{"formula": "AuNVZr₂", "sg": "P4/mmm, No. 123", "xc": "MACE-MPA-0 (machine-learned potential)", "isotropic shear modulus μ (Hill approximation) [GPa]": 63.25, "Hill-averaged Young's modulus [GPa]": 165.4, "second-order elastic constant C11 [GPa]": 227.8, "second-order elastic constant C12 [GPa]": 65.06, "second-order elastic constant C13 [GPa]": 106.1, "second-order elastic constant C33 [GPa]": 307.7}
{"formula": "CdSeSnTe", "sg": "P4mm, No. 99", "xc": "r2SCAN meta-GGA", "lowest optical-branch frequency at the BZ center (negative for an imaginary mode) [cm^-1]": 16.67}
{"formula": "ordered Cd₀.₅Mg₀.₅S₀.₂₅Se₀.₇₅", "sg": "P3m1, No. 156", "xc": "HSE06 hybrid DFT", "lowest optical-branch frequency at the BZ center (negative for an imaginary mode) [cm^-1]": 33.47}
{"formula": "MoPd₃", "sg": "Pmmn, No. 59", "xc": "HSE06 hybrid DFT", "Debye temperature ΘD from the average sound velocity [K]": 358.8}
{"formula": "Nb2Ti2CN3", "sg": "Pm", "case": "on the lattice of Nb2W2CN3", "xc": "HSE06 hybrid DFT", "density of states N(E) averaged over approximately EF ± 0.2 eV [states/eV per atom]": 0.204, "spin polarization near the Fermi level [%]": 19.22, "max. atomic spin moment ms [Bohr magnetons]": 0.595}
{"formula": "Al₄Ca", "sg": "I4/mmm, No. 139", "xc": "DFT (PBEsol)", "atomic volume [Å³ per atom]": 20.7}
{"formula": "Be₄C₃N₈Si", "sg": "C2, No. 5", "xc": "DFT (PBEsol)", "bulk elastic modulus [GPa]": 108}
{"formula": "SiGe3O8", "sg": "P-4", "xc": "DFT (PBEsol)", "computed band gap Eg [eV]": 4.09}
{"formula": "Ag₂AlBaMg", "sg": "I4̄m2, No. 119", "xc": "DFT (PBEsol)", "electron-phonon resistivity at 300 K [uOhm cm]": 19.4}
{"formula": "Al2B3N5", "sg": "I-4m2", "case": "+1% biaxial strain in the (100) plane", "xc": "DFT-LDA", "computed minimum direct band gap [eV]": 3.167}
{"formula": "BiRb₂S₄Y", "sg": "P2/m, No. 10", "case": "under an applied pressure of 4 GPa", "xc": "r2SCAN meta-GGA", "remark": "without LO-TO splitting", "highest phonon wavenumber at q = 0 (without LO–TO splitting) [cm^-1]": 285}
{"formula": "LiSSbSe", "sg": "Pm, No. 6", "case": "shear strain of +4.5% between the [001] and [010] directions", "xc": "DFT (PBEsol)", "ΔE vs. the undeformed cell [meV atom⁻¹]": 0.741, "tangential stress [GPa]": 0.320}